DFT results

β-MoSi2 (space group P6222), Al on Si's site by r2SCAN with HSE06 band edges (remark: Its formation energy is below zero at every Fermi level, so either the crystal takes up this defect in bulk, or a competing phase that would limit it isn't listed) → transition level above valence band (0/-1) 0.00 eV, transition level below conduction band (0/-1) 0.54 eV
rhombohedral O1 P1 Y1 Zn1 (space group R-3m), N-for-O substitution (N_O) by HSE06 hybrid DFT → transition level above valence band (0/-1) 0.02 eV, transition level below conduction band (0/-1) 2.02 eV